## monoclinic HfO$_2$, La$_{Hf}$–Ta$_{Hf}$, charge 0, atom: O with 1 Ta at 1.93 Å, 1 Hf at 2.11 Å and 1 La at 2.44 Å, 1.9 Å from the defect
r2SCAN results
ground-state q$_{Bader}$(O): -1.24 e
shift in the QTAIM atomic charge of O from its value in the defect-free crystal: 0.05 e